First-principles data

MACE-MPA-0 (machine-learned potential) run on La2Si3N4O3 (space group P-421m) finished: compression modulus = 158 GPa
GFN1-xTB (tight binding) run on triclinic HfPbSi4N8 (space group P1) finished: compression modulus = 152 GPa
PBEsol run on PbSn2SSe2 (space group P-3m1) finished: compression modulus = 57 GPa
PBEsol run on monoclinic Ge7Si5 (space group C2) finished: compression modulus = 79 GPa
SevenNet-l3i5 (machine-learned potential) run on orthorhombic ordered Mg0.5Zn0.5O (space group Pmc2_1) finished: compression modulus = 120 GPa
PET-OMat-S (machine-learned potential) run on monoclinic Co2PdNiGe4 (space group Pm) finished: compression modulus = 141 GPa
PET-MAD-S 1.6+D3(BJ) (machine-learned potential) run on HfSnGeSi3N8 (space group Pm) finished: compression modulus = 139 GPa
PBE+D3(BJ) run on monoclinic H4MgCdO4 (space group C2/m) finished: compression modulus = 54 GPa
SevenNet-0 (machine-learned potential) run on TiVO4 (space group Cmcm) finished: compression modulus = 79 GPa
PBE+D3(BJ) run on ZrSe2 (space group P-3m1) finished: compression modulus = 30 GPa
MACE-MPA-0 (machine-learned potential) run on tetragonal Pd5PtGa2 (space group I4/mmm) finished: compression modulus = 145 GPa
SevenNet-l3i5 (machine-learned potential) run on monoclinic CoNiGeSi (space group P2_1) finished: compression modulus = 193 GPa
MEAM (force field) run on Li (space group Im-3m) finished: compression modulus = 16 GPa [experiment: bulk modulus 11.6 GPa (isothermal)]
PBE run on tetragonal ordered Mg2Si0.5Ge0.5 (space group P4/mmm) finished: compression modulus = 53 GPa
PET-OMat-S (machine-learned potential) run on tetragonal WRuN (space group P4/nmm) finished: compression modulus = 325 GPa
SevenNet-l3i5 (machine-learned potential) run on cubic ZnCdRh4O8 (space group F-43m) finished: compression modulus = 163 GPa